DFT results

* Au2Ag (Pnma), (100) surface, 5.8 Å film: hybrid DFT (HSE06) density of states within about 0.2 eV of the Fermi energy 0.248 states/eV per atom